Calculated properties

When Fe23B6 (Cmmm) is calculated with r²SCAN (remark: the magnetic order is undecided), the largest atom-resolved magnetic moment is 2.82 Bohr magnetons, the μ_0M_s is 2.22 T, the magnitude of the spin polarisation P at the Fermi energy is 55 % and the lowest energy among non-FM spin configurations, referenced to FM is 4 meV per magnetic atom. In experiments on Fe23B6 (Fm-3m), the saturation magnetisation is 1.7 T (298 K).
When PaPo2 (P-3m1, No. 164) is calculated with r²SCAN+D4, the largest atom-resolved magnetic moment is 1.06 Bohr magnetons, the μ_0M_s is 0.00 T and the lowest energy among non-FM spin configurations, referenced to FM is -1 meV per magnetic atom.
We ran r²SCAN on CaCo7Si3 (P4/nmm, No. 129) (remark: the magnetic order is undecided) and found that its largest atom-resolved magnetic moment is 1.91 Bohr magnetons, its μ_0M_s is 0.74 T, its magnitude of the spin polarisation P at the Fermi energy is 1 % and its lowest energy among non-FM spin configurations, referenced to FM is 0.0 meV per magnetic atom.
When LiCoP (P4/nmm) is calculated with r²SCAN (remark: the magnetic order is undecided), the largest atom-resolved magnetic moment is 0.47 Bohr magnetons, the μ_0M_s is 0.13 T, the magnitude of the spin polarisation P at the Fermi energy is 45 % and the lowest energy among non-FM spin configurations, referenced to FM is 0.0 meV per magnetic atom.
When Fe4CoGa4 (I4/mmm, No. 139) is calculated with r²SCAN, the largest atom-resolved magnetic moment is 2.71 Bohr magnetons, the μ_0M_s is 1.15 T, the magnitude of the spin polarisation P at the Fermi energy is 4 % and the lowest energy among non-FM spin configurations, referenced to FM is 88 meV per magnetic atom.
We ran r²SCAN+U on Fe2W2MoO12 (C2/c) and found that its largest atom-resolved magnetic moment is 4.05 Bohr magnetons, its μ_0M_s is 0.00 T and its lowest energy among non-FM spin configurations, referenced to FM is -5 meV per magnetic atom.
When CaCuO2 (P4/mmm) is calculated with HSE, the largest atom-resolved magnetic moment is 0.65 Bohr magnetons and the μ_0M_s is 0.00 T. In experiments on CaCuO2 (P4/mmm), the ordered moment is 0.51 μB (for Cu).
We ran r²SCAN on La3GdW6O24 (P1, No. 1) (remark: the magnetic order is undecided) and found that its largest atom-resolved magnetic moment is 6.88 Bohr magnetons, its μ_0M_s is 0.16 T and its lowest energy among non-FM spin configurations, referenced to FM is 0.0 meV per magnetic atom.
When RbTi2O4 (C2/m) is calculated with r²SCAN, the largest atom-resolved magnetic moment is 0.19 Bohr magnetons, the μ_0M_s is 0.00 T and the lowest energy among non-FM spin configurations, referenced to FM is -32.5 meV per magnetic atom.
We ran r²SCAN+rVV10 on ScTiSb (P-62m, No. 189) and found that its largest atom-resolved magnetic moment is 1.02 Bohr magnetons, its μ_0M_s is 0.00 T, its magnitude of the spin polarisation P at the Fermi energy is 0.00 % and its lowest energy among non-FM spin configurations, referenced to FM is -37 meV per magnetic atom.
We ran r²SCAN on La6TaO12 (R-3, No. 148) and found that its largest atom-resolved magnetic moment is 0.15 Bohr magnetons, its μ_0M_s is 0.04 T, its magnitude of the spin polarisation P at the Fermi energy is 99 % and its lowest energy among non-FM spin configurations, referenced to FM is 11 meV per magnetic atom.
When Fe2Rh3Zn (P-3m1, No. 164) is calculated with r²SCAN, the largest atom-resolved magnetic moment is 3.44 Bohr magnetons, the μ_0M_s is 1.32 T, the magnitude of the spin polarisation P at the Fermi energy is 42 % and the lowest energy among non-FM spin configurations, referenced to FM is 180 meV per magnetic atom.